First-principles data

r2SCAN gives Rh3Mn7 (No. 65) a maximum magnetic moment on an individual atom of 3.82 μB, a μ_0M_s of 0.00 T, a Fermi-level spin polarization magnitude of 0.0 % and an energy of the lowest non-ferromagnetic order relative to the ferromagnetic state of -267 meV per magnetic atom.

PBEsol, harmonic gives La2MgNiO6 (R-3) (element: Ni) a softest optical mode frequency at q = 0 in GGA-PBEsol (negative if unstable) of 65 cm-1, a highest Γ-point phonon frequency without LO-TO splitting (PBEsol) of 688 cm-1, a minimum phonon wavenumber over wave vectors that double the unit cell (DFT-PBEsol, negative when imaginary) of 67 cm-1, a most negative imaginary-mode wavenumber calculated with the PBEsol functional (0 if none) of 0 cm-1, a maximum phonon frequency (PBEsol) of 699 cm-1 and an average phonon frequency (PBEsol) of 338 cm-1.